Mn$_{4}$Ni$_{2}$In (space group #123) was studied in r2SCAN, where its atomic volume equals 15.4 Å3/atom.